Computed values

trigonal Hf3S2Se3Te (space group P3m1) by TASK (remark: doubtful: the gap is so narrow that the bands may be crossed or inverted) → calculated lowest direct bandgap 0.765 eV